Calculated properties

PbHgI4 [Cm, monoclinic] by r²SCAN+rVV10 -> density 6.11 g/cm³, energy above competing phases 26 meV/atom, cohesive energy 2.12 eV/atom